adsorbed cyclo-CH₂CH₂CH₂CH₂CHCH on the (110) surface of tungsten
functional: rev-vdW-DF2
minimum bond length from adsorbed-species carbon to surface tungsten: 2.19 Å
minimum bond length from adsorbed-species hydrogen to surface tungsten: 1.96 Å
maximum C-H bond length within the adsorbate: 1.18 Å
longest intra-adsorbate C-C bond length: 1.54 Å